crystal; case; functional; remark; result
perovskite LaYbO3; stress-free, space group Pnma; r²SCAN+rVV10; not checked against measurements; "average La–ligand bond length 2.479 Å; smallest nearest-neighbor distance around La 2.365 Å; effective coordination number (ECN) of lanthanum 5.7; largest lanthanum shift from the ideal position 0.30 Å; average Yb–ligand bond length 2.202 Å; smallest nearest-neighbor distance around Yb 2.189 Å"
LaScO3 perovskite; (001) epilayer, 0% equibiaxial strain, Pnma; r²SCAN+rVV10; not checked against measurements; "average La–ligand bond length 2.518 Å; smallest nearest-neighbor distance around La 2.380 Å; effective coordination number (ECN) of lanthanum 6.6; largest lanthanum shift from the ideal position 0.26 Å; average Sc–ligand bond length 2.099 Å; smallest nearest-neighbor distance around Sc 2.090 Å"